According to DFT-r2SCAN, Mn1 Nb1 Si1 (space group P-62m, No. 189) has an unscreened intraband plasma energy of 1.84 eV, a lowest-energy plasmon of 20.40 eV, a fraction of incident sunlight absorbed by an opaque specimen of 45 %, a T_vis of a 10 nm film of 23 % and an average interband ε₂ between 800 and 2500 nm of 39.